DFT results

## La3Pt2Cu2Si4 in Immm
r²SCAN results
D(E_F) with spin-orbit interaction: 0.64 per eV per atom
cohesive energy E_c including the spin-orbit interaction: 5.25 eV/atom